DFT results

Calculations on the initial uptake of W(CO)6 with no inhibitor on adsorbate-free TiN(100) paired with non-crystalline SiO2 bearing 4.1 OH per square nanometre (precursor at 10 Pa) with transition-state theory on rev-vdW-DF2//r2SCAN+rVV10 (no better than guessing on published processes) (remark: this method missed its lab check on sticking probabilities; first steps on ideal surfaces, not a film's selectivity; one patch of a glass that a learned potential made; the limits are for a further step that takes 1 s or no time; the slab has a lower form; this approach missed its lab check on selectivity) yield a lower limit of the base-10 logarithm of the rate of uptake on TiN(100) relative to that on SiO2 at 150 °C of 8.2, a lower limit of the base-10 logarithm of the rate of uptake on TiN(100) relative to that on SiO2 at 250 °C of 3.9, a lower limit of the base-10 logarithm of the rate of uptake on TiN(100) relative to that on SiO2 at 350 °C of 1.0, an upper limit of the common logarithm of the ratio of the uptake rate on the (100) surface of TiN to that on SiO2 at 150 °C of 14.0, an upper limit of the common logarithm of the ratio of the uptake rate on the (100) surface of TiN to that on SiO2 at 250 °C of 11.7 and an upper limit of the common logarithm of the ratio of the uptake rate on the (100) surface of TiN to that on SiO2 at 350 °C of 9.8.